DFT results

PBEsol run on monoclinic SnPdAg₂ (space group P2₁/m), (010) surface, 4.7 Å film finished: surface energy = 0.9 J/m2
PBEsol run on orthorhombic AlMo₃ (space group Immm), (010) surface, 4.4 Å film finished: mean distance to the nearest neighbour = 2.586 Å, distance between the film's outermost nuclei = 2.325 Å, shortest distance between two atoms = 2.501 Å
PBE run on orthorhombic Al₄NbTi (space group Amm2), (010) surface, 7.8 Å film finished: density of states within about 0.2 eV of the Fermi level = 0.693 states/eV per atom
r²SCAN run on orthorhombic Cd₃S₂Se (space group Imm2), (100) surface, 8.4 Å film finished: ionization potential = 6.2 eV
PBEsol run on orthorhombic GaLiSSe (space group Pmn2₁), (100) surface, 9.7 Å film finished: electron affinity = 3.8 eV
rigid-ion Morse (force field) run on monoclinic GeSi₃O₈ (space group P2/m) finished: shear modulus (Hill average) = 145.5 GPa, Young's modulus (Hill average) = 375.5 GPa
PBE run on TaWO4 (space group Cmmm) finished: volume = 11 Å³/atom
r²SCAN run on SrAg2 (space group Imma) (remark: doubtful: it includes the strain energy of another functional's geometry) finished: formation energy = -0.3 eV/atom
PBE run on rhombohedral AlSc₃N₄ (space group R-3m), (11-20) surface, 6.3 Å film finished: mean distance to the nearest neighbour = 2.007 Å, distance between the film's outermost nuclei = 4.643 Å, shortest distance between two atoms = 1.886 Å
HSE06@PBE run on Ge3Si3N8 (space group R3) finished: calculated widest gap near the Fermi level = 4.334 eV, calculated gap between filled and empty levels = 4.334 eV
PBE run on trigonal CuAuGe₂ (space group P-3m1), (10-10) surface, 13.7 Å film finished: work function = 4.6 eV
PBE run on orthorhombic NiRuSi₂ (space group Pmn2₁) finished: formation energy = -0.6 eV/atom
r²SCAN run on α-SnO (space group P4/nmm) finished: density of states within about 0.4 eV of the Fermi level = 0.035 states/eV per atom
PET-OMat-S (machine-learned potential) run on cubic Ir₃Cu (space group Pm-3m) finished: bulk modulus = 256 GPa
PBE run on ThCr2Si2-type Ir₂YSi₂, (100) surface, 12.0 Å film finished: work function = 4.3 eV
PBE run on trigonal Hg₄Zn₄S₄TeSe₃ (space group P3m1) finished: formation energy = -0.4 eV/atom
MACE-MPA-0 (machine-learned potential) run on SnPbZrTiO6 (space group R3m) finished: elastic constant C11 = 197.8 GPa, elastic constant C12 = 100.6 GPa, elastic constant C13 = 54.46 GPa, elastic constant C33 = 172.1 GPa, elastic constant C44 = 6.86 GPa, highest zone-centre vibration of the computed cell = 753.9 cm⁻¹
PBEsol run on monoclinic MoTaHfSi₆ (space group P2), Pb_Ta defect, 1 in 4 finished: substitution energy = 6.0 eV
HSEsol run on monoclinic lithium metaniobate (LiNbO₃) (space group C2/c), (001) surface, 9.8 Å film finished: ionization potential = 7.3 eV
PBE run on rhombohedral Sn₂SiC (space group R3m), (11-20) surface, 5.8 Å film finished: density of states within about 0.2 eV of the Fermi level = 0.496 states/eV per atom
SCAN run on TiTaC2 (space group R-3m), P substituting for C, 1 in 14 finished: density of states within about 0.4 eV of the Fermi level = 0.301 states/eV per atom
PBE run on monoclinic InAlP₂ (space group Cm) finished: mean distance from In to its 4 nearest neighbours = 2.572 Å, mean distance from Al to its 4 nearest neighbours = 2.390 Å
PBEsol run on orthorhombic cobalt ditelluride, (010) surface, 6.3 Å film (remark: doubtful) finished: density of states within about 0.2 eV of the Fermi level = 0.565 states/eV per atom, spin polarisation near the Fermi level = -38.75 %, largest spin moment on one atom = 0.758 μB
r²SCAN run on tetragonal AISe (AgInSe₂) (space group P4/nmm), (100) surface, 7.8 Å film finished: ionization potential = 5.2 eV